First-principles data

* AgSe₂Tl (#166): DFT-LDA lowest q = 0 optical phonon frequency ν_opt (minus sign if imaginary) 74.61 1/cm
* RuCu3Al4 (P4/mmm): DFT (PBEsol) lowest q = 0 optical phonon frequency ν_opt (minus sign if imaginary) 98.64 1/cm
* Mg2Hg5S7 (R3m): r2SCAN meta-GGA lowest q = 0 optical phonon frequency ν_opt (minus sign if imaginary) 15.99 1/cm
* Au₂CaGaMg (#119): MACE-MPA-0 (machine-learned potential) lowest q = 0 optical phonon frequency ν_opt (minus sign if imaginary) 56.73 1/cm
* MgHgGe2As4 (I-4), -2.4% uniaxial strain along [001]: DFT (PBEsol) lowest q = 0 optical phonon frequency ν_opt (minus sign if imaginary) 34.74 1/cm
* Cd₃Hg₃S₂Se₄ (#164): DFT (PBEsol) lowest q = 0 optical phonon frequency ν_opt (minus sign if imaginary) -53.24 1/cm
* CFKO₃Sr (#187): DFT (PBEsol) lowest q = 0 optical phonon frequency ν_opt (minus sign if imaginary) 60.02 1/cm
* Al₂B₂InN₅ (#44), ε = +3% along [001], all other strain components zero: MACE-MPA-0+D3(BJ) (machine-learned potential) lowest q = 0 optical phonon frequency ν_opt (minus sign if imaginary) 116.6 1/cm
* BiK₂Na (#194): r2SCAN meta-GGA lowest q = 0 optical phonon frequency ν_opt (minus sign if imaginary) 32.38 1/cm
* AgNaS (#129): PET-OMAD-S (machine-learned potential) lowest q = 0 optical phonon frequency ν_opt (minus sign if imaginary) 46.00 1/cm
* BaCdIn₃ (#119), -1% uniaxial deformation along [100]: r2SCAN meta-GGA lowest q = 0 optical phonon frequency ν_opt (minus sign if imaginary) 32.26 1/cm
* AlZn (#166): MACE-MPA-0 (machine-learned potential) lowest q = 0 optical phonon frequency ν_opt (minus sign if imaginary) 62.84 1/cm